According to HSE06, tellurium (P2₁2₁2₁) has a computed VBM–CBM gap of 0.84 eV. In the lab, Te (P3121) shows a band gap of 0.33 eV (0 K).